Calculated properties

crystal & space group & case & method & result \\
\hline
Ti2InC & P63/mmc & - & r2SCAN & phonon-limited resistivity at 300 K along the best direction 8.74 μΩ cm \\
monoclinic NbVSi4 & P2 & - & r2SCAN & phonon-limited resistivity at 300 K along the best direction 28.13 μΩ cm \\
monoclinic LiSc2Mg8 & C2/m & - & r2SCAN & phonon-limited resistivity at 300 K along the best direction 21.56 μΩ cm \\
tetragonal RbLa2Mn2O7 & I4/mmm & - & PBEsol & phonon-limited resistivity at 300 K along the best direction 150.33 μΩ cm; mean spin polarisation of a current that phonons alone scatter 100 %; size of the mean spin polarisation of a current that phonons alone scatter 100 %; largest spin polarisation along any direction of a current that phonons alone scatter 100 % \\
Zr2TlC MAX phase & - & - & PBEsol & phonon-limited resistivity at 300 K along the best direction 9.93 μΩ cm; ratio of the highest to the lowest resistivity by direction 5.70; phonon-limited resistivity at 77 K by Ziman's formula 1.89 μΩ cm; rise of the phonon-limited resistivity with temperature at 300 K 0.394 % per K; Drude lifetime of the electrons at 300 K 24.9 fs; plasma energy in PBEsol 3.79 eV \\
orthorhombic V6Mo5Rh & Immm & - & r2SCAN & phonon-limited resistivity at 300 K along the best direction 9.66 μΩ cm \\
YTaN2 & Pnma & - & r2SCAN & phonon-limited resistivity at 300 K along the best direction 49.10 μΩ cm \\
hexagonal TcRh & P-6m2 & - & r2SCAN & phonon-limited resistivity at 300 K along the best direction 9.47 μΩ cm \\
inverse Heusler Fe2CoAl & - & - & PBEsol & phonon-limited resistivity at 300 K along the best direction 12.35 μΩ cm; mean spin polarisation of a current that phonons alone scatter 64 %; size of the mean spin polarisation of a current that phonons alone scatter 64 %; largest spin polarisation along any direction of a current that phonons alone scatter 64 % \\
Nb2AlC MAX phase & P63/mmc & - & PBEsol & phonon-limited resistivity at 300 K along the best direction 11.95 μΩ cm; ratio of the highest to the lowest resistivity by direction 4.55; phonon-limited resistivity at 77 K by Ziman's formula 1.53 μΩ cm; rise of the phonon-limited resistivity with temperature at 300 K 0.425 % per K; Drude lifetime of the electrons at 300 K 14.2 fs; plasma energy in PBEsol 4.62 eV \\
C14 Laves phase Li2Ca & P63/mmc & spin-orbit: if heavy & r2SCAN & phonon-limited resistivity at 300 K along the best direction 8.10 μΩ cm; ratio of the highest to the lowest resistivity by direction 1.42; phonon-limited resistivity at 77 K by Ziman's formula in r2SCAN, with any correction for spin-orbit coupling 1.17 μΩ cm; rise of the phonon-limited resistivity with temperature at 300 K in r2SCAN, with any correction for spin-orbit coupling 0.376 % per K; Drude lifetime of the electrons at 300 K in r2SCAN, with any correction for spin-orbit coupling 22.1 fs; plasma energy in r2SCAN, with any correction for spin-orbit coupling 4.97 eV \\
Y2RuCd & P4/mmm & - & r2SCAN & phonon-limited resistivity at 300 K along the best direction 15.17 μΩ cm \\
orthorhombic Tm3Os & Pnma & - & PBEsol & phonon-limited resistivity at 300 K along the best direction 97.41 μΩ cm; ratio of the highest to the lowest resistivity by direction 1.06; phonon-limited resistivity at 77 K by Ziman's formula 21.87 μΩ cm; rise of the phonon-limited resistivity with temperature at 300 K 0.342 % per K; Drude lifetime of the electrons at 300 K 11.1 fs; plasma energy in PBEsol 2.08 eV \\
Nb8GaC4 & C2/m & - & r2SCAN & phonon-limited resistivity at 300 K along the best direction 52.85 μΩ cm \\
NbCoSi & Pnma & - & r2SCAN & phonon-limited resistivity at 300 K along the best direction 36.02 μΩ cm \\
rhombohedral Sc4S3 & R-3m & - & r2SCAN & phonon-limited resistivity at 300 K along the best direction 82.46 μΩ cm \\